FePd3 (space group I4/mmm), (100) surface, 3.8 Å film / GGA-PBEsol / density of electronic states g(E) within roughly 0.2 eV on either side of the Fermi level 0.896 states/eV per atom / spin polarisation of the electronic states near the Fermi level -64.47 % / largest local magnetic moment (spin contribution) 3.344 μB
tetragonal Zr2PtNi2 (space group #127) / LDA / density of electronic states g(E) within roughly 0.2 eV on either side of the Fermi level 0.700 states/eV per atom
triclinic Cr3W3B8 (space group #2) / PBEsol+DMFT / maximum PM-phase persistent d-shell moment 0.428 μB / maximum instantaneous local moment of a d shell 1.988 μB / mass enhancement m*/m 1.300
tetragonal AgSbH5F (space group #107) / GGA-PBEsol / density of electronic states g(E) within roughly 0.4 eV on either side of the Fermi level 0.087 states/eV per atom